DFT results

formula, space group, method, energy relative to the composition-weighted average of Bi2Te2S and Sb2Te2S in their R-3m forms [meV per atom]
BiSb3Te4S2, Pm, LDA, 2.093
BiSbTe2S, P2/m, HSE06+D3(BJ), 2.738